Computed values

We ran MS1 on monoclinic C6H6BrN (P21/m, #11) (at 3 GPa) (remark: doubtful) and found that its direction-averaged hole mass m_h (harmonic mean) is 3.559 m₀.
When orthorhombic C5H10CdN4O4S2 (P212121, #19) (at 2 GPa) is calculated with PBEsol+D3(BJ) (remark: doubtful), the direction-averaged hole mass m_h (harmonic mean) is 3.550 m₀.
When cubic Hf4IrRh3As4 (P-43m, #215) is calculated with DFT-r2SCAN, the direction-averaged hole mass m_h (harmonic mean) is 0.216 m₀, the isotropic shear modulus μ (Hill approximation) is 63.30 GPa, the Young's modulus (Voigt–Reuss–Hill average) is 168.9 GPa, the single-crystal elastic constant C11 is 233.8 GPa and the single-crystal elastic constant C12 is 138.5 GPa.
When monoclinic BaTeH6 (C2, #5) is calculated with AM05, the direction-averaged hole mass m_h (harmonic mean) is 0.986 m₀.
When Sb2S3 (R-3c) is calculated with DFT-r2SCAN, the direction-averaged hole mass m_h (harmonic mean) is 0.781 m₀ and the median optical transition energy is 3.742 eV.
We ran rVV10 on triclinic C10H7Br2NO3S (P-1, #2) and found that its direction-averaged hole mass m_h (harmonic mean) is 4.221 m₀.
We ran DFT-HSE06 on InVO4 (Cmcm) (+1% biaxial strain in the (001) plane) (remark: doubtful) and found that its direction-averaged hole mass m_h (harmonic mean) is 1.477 m₀.
When Cu2GaAsSe4 (I-4) is calculated with DFT-r2SCAN, the direction-averaged hole mass m_h (harmonic mean) is 0.671 m₀ and the median optical transition energy is 2.524 eV.
When monoclinic C4H4N6S2 (C2/c, #15) (at 8 GPa) is calculated with rVV10, the direction-averaged hole mass m_h (harmonic mean) is 1.866 m₀.
When tetragonal Sr2OTe (P4/nmm, #129) (at 8 GPa) is calculated with DFT-PBEsol, the direction-averaged hole mass m_h (harmonic mean) is 0.567 m₀ and the median optical transition energy is 5.691 eV.
We ran DFT-r2SCAN on monoclinic ordered Rb0.5K0.5Cu2Cl2I (Pm, #6) (+1.5% biaxial strain in the (100) plane) (remark: doubtful) and found that its direction-averaged hole mass m_h (harmonic mean) is 3.204 m₀.
We ran DFT-r2SCAN on rhombohedral Ga5Al2As4P3 (R3m, #160) and found that its direction-averaged hole mass m_h (harmonic mean) is 0.214 m₀.
When rhombohedral PbB2HfO6 (R-3, #148) is calculated with DFT-PBEsol, the direction-averaged hole mass m_h (harmonic mean) is 1.606 m₀, the isotropic shear modulus μ (Hill approximation) is 48.30 GPa, the Young's modulus (Voigt–Reuss–Hill average) is 127.2 GPa, the single-crystal elastic constant C11 is 259.5 GPa and the single-crystal elastic constant C12 is 91.31 GPa.
We ran DFT-PBEsol on cubic Cs2NaInBr6 (Fm-3m, #225) (remark: doubtful) and found that its direction-averaged hole mass m_h (harmonic mean) is 1.194 m₀.
We ran r2SCAN+rVV10 on triclinic C9H5N (P-1, #2) (-1.5% biaxial strain in the (010) plane) (remark: doubtful) and found that its direction-averaged hole mass m_h (harmonic mean) is 3.211 m₀.
When C12H4F4Cl2Se2 (P-1) (-1% uniaxial strain along [010]) is calculated with r2SCAN+D3(BJ) (remark: doubtful), the direction-averaged hole mass m_h (harmonic mean) is 1.030 m₀.
We ran vdW-DF on thiourea (CH4N2S) (Pnma) (at 6 GPa) (remark: doubtful) and found that its direction-averaged hole mass m_h (harmonic mean) is 1.034 m₀.
When triclinic ordered Sr2AsCl0.5Br0.5 (P-1, #2) (at 1.5 GPa) is calculated with DFT-PBEsol, the direction-averaged hole mass m_h (harmonic mean) is 0.253 m₀.
We ran DFT-r2SCAN on Ca2PbO3 (P-3m1) and found that its direction-averaged hole mass m_h (harmonic mean) is 0.728 m₀, its isotropic shear modulus μ (Hill approximation) is 64.17 GPa, its Young's modulus (Voigt–Reuss–Hill average) is 161.0 GPa, its single-crystal elastic constant C11 is 190.1 GPa and its single-crystal elastic constant C12 is 62.22 GPa.
When monoclinic PbLaAlS4 (P21/m, #11) (on the lattice of BaLaAlS4) is calculated with DFT-PBEsol (remark: doubtful), the direction-averaged hole mass m_h (harmonic mean) is 0.816 m₀.
When BaCa2CdSi2O8 (P-3m1) (on the lattice of BaCa2MgSi2O8) is calculated with DFT-r2SCAN (remark: doubtful), the direction-averaged hole mass m_h (harmonic mean) is 1.829 m₀.
When a 2D sheet of ScSbSe3 (+0.8% biaxial strain in its plane) is calculated with DFT-PBEsol, the direction-averaged hole mass m_h (harmonic mean) is 0.374 m₀, the E_strain is 0.853 meV atom⁻¹ and the mean normal membrane stress (tension positive) is 0.758 N/m.
When monoclinic WO3 (P21/c, #14) (+1% biaxial strain in the (010) plane) is calculated with DFT-PBEsol (remark: doubtful), the direction-averaged hole mass m_h (harmonic mean) is 1.784 m₀.
When BI3 (P63/m) (at 4 GPa) is calculated with optB86b-vdW (remark: doubtful), the direction-averaged hole mass m_h (harmonic mean) is 0.634 m₀.